Calculated properties

MACE-MPA-0 (machine-learned potential) predicts that orthorhombic Ni2GaAs (Pmc21) (+2% equibiaxial strain in (001)) has an energy relative to the unstrained cell of 3.662 meV/atom and a mean in-plane stress, positive in tension of 2.081 GPa. WC gives hexagonal Ba2H3NO6 (P-62m) (+2.4% equibiaxial strain in (0001)) an energy relative to the unstrained cell of 4.723 meV/atom and a mean in-plane stress, positive in tension of 2.402 GPa. LDA gives Ag (R-3m) (+1.5% uniaxial strain along [1-100]) (remark: doubtful) an energy relative to the unstrained cell of 1.569 meV/atom. MACE-MPA-0 (machine-learned potential) predicts that orthorhombic W2VCrN4 (Pmm2) (ε_[100] = +1%, uniaxial) has an energy relative to the unstrained cell of 1.258 meV/atom and a uniaxial stress, positive in tension of 4.283 GPa. SevenNet-0 (machine-learned potential) gives tetragonal LaYAl2O6 (I-42m) (-1.5% equibiaxial strain in (001)) an energy relative to the unstrained cell of 4.669 meV/atom and a mean in-plane stress, positive in tension of -4.769 GPa. PBE gives monoclinic Mg5ZnO6 (C2/m) (-2% equibiaxial strain in (001)) an energy relative to the unstrained cell of 9.180 meV/atom and a mean in-plane stress, positive in tension of -7.634 GPa. PET-OMat-S+D3(BJ) (machine-learned potential) gives monoclinic Cu2ScAlO4 (C2/m) (ε_[010] = +0.5%, uniaxial) an energy relative to the unstrained cell of 0.174 meV/atom and a uniaxial stress, positive in tension of 0.978 GPa. GFN1-xTB (tight binding) predicts that trigonal ordered Sn0.125Si0.875C (P3m1) (+1.6% (0001) biaxial strain, out-of-plane dimension fixed) has an energy relative to the unstrained cell of 9.281 meV/atom and a mean in-plane stress, positive in tension of 7.778 GPa. GFN1-xTB (tight binding) gives orthorhombic bismuth selenide (Pnma) (-4.5% (010) biaxial strain, out-of-plane dimension fixed) an energy relative to the unstrained cell of 58.93 meV/atom and a mean in-plane stress, positive in tension of -9.396 GPa. BLYP+D3(BJ) gives zinc-blende AlP (F-43m) (+0.75% uniaxial strain along [001]) an energy relative to the unstrained cell of 0.321 meV/atom and a uniaxial stress, positive in tension of 0.674 GPa. EAM (force field) predicts that orthorhombic Fe3Co2 (Fmmm) (+1.5% equibiaxial strain in (001)) has an energy relative to the unstrained cell of 5.312 meV/atom and a mean in-plane stress, positive in tension of 4.779 GPa. Stillinger-Weber (force field) gives trigonal ordered Hg0.5Zn0.5Te (P3m1) (ε_[0001] = +0.5%, uniaxial) an energy relative to the unstrained cell of 0.122 meV/atom and a uniaxial stress, positive in tension of 0.253 GPa. MACE-MPA-0 (machine-learned potential) gives tetragonal Ba2RuSnO6 (P4/mmm) (-0.5% equibiaxial strain in (001)) an energy relative to the unstrained cell of 0.552 meV/atom and a mean in-plane stress, positive in tension of -1.277 GPa. PET-OMat-S (machine-learned potential) predicts that orthorhombic MnFePtNi (Pmm2) (+2% equibiaxial strain in (010)) has an energy relative to the unstrained cell of 4.410 meV/atom and a mean in-plane stress, positive in tension of 2.713 GPa. MACE-MPA-0 (machine-learned potential) gives Cr2VTe4 (C2/m) (-3% biaxial strain in the (001) plane, other dimensions held) an energy relative to the unstrained cell of 17.29 meV/atom and a mean in-plane stress, positive in tension of -4.066 GPa. PBE+D3(BJ) predicts that Sn2S3Se (Pm) (+3% biaxial strain in the (100) plane, other dimensions held) has an energy relative to the unstrained cell of 17.64 meV/atom and a mean in-plane stress, positive in tension of 3.979 GPa.